When a single Ta adatom on Co(0001) under 3% of biaxial tension is calculated with RPBE, the distance to the nearest Co atom (at its lowest site) is 2.28 Å, the height above the clean surface's outermost atom (at its lowest site) is 1.65 Å, the Bader charge (at its lowest site) is 0.66 e, the magnitude of its Hirshfeld spin moment (at its lowest site) is 0.80 μB and the energy in the hcp hollow less that in the fcc hollow is -0.299 eV.